According to PBE, terbium nickel germanide (Tb$_{3}$Ni$_{3}$Ge$_{4}$) (I$\bar{4}$3d, no. 220) has an a of 9.080 Å.
Experiment gives GaSb (cubic, F-43m) a density of 5.61 g/cm³. According to PBEsol, wurtzite GaSb (P6$_{3}$mc, no. 186) has a density ρ of 5.569 g/cc, a mean nearest-neighbor separation of 2.644 Å, an a of 4.309 Å, a c-axis length of 7.102 Å and an avg. NN distance at the Sb site (4 neighbors) of 2.647 Å.